DFT results

Crystal  System  Theory  Remark  Result
Al_Si in an amorphous HfO2/amorphous SiO2 stack between TiN(001) electrodes with 1.7 excess O per nm²  2.9 Å from the electrode's outer plane at interface 2 (with the amorphous SiO2), at a site bonded to 4 O, 8.6×10¹³ per cm²  hybrid DFT (HSE06)  one site in one model; a hybrid's energy for a metal is a doubtful reference; not checked against measurements  formation energy at the electrode's Fermi level (against fcc Al and Si) -0.63 eV
La doping on the Hf site in an amorphous HfO2 capacitor stack with Ru(0001) electrodes on both sides  5.4 Å from the electrode's outer plane at interface 1, in the amorphous HfO2, at a site bonded to 8 O, 10.5×10¹³ per cm²  hybrid DFT (HSE06)  one site in one model; includes a wider rearrangement of the stack; run without spin; a hybrid's energy for a metal is a doubtful reference; not checked against measurements  formation energy at the electrode's Fermi level (against double hcp La and hcp Hf) 0.46 eV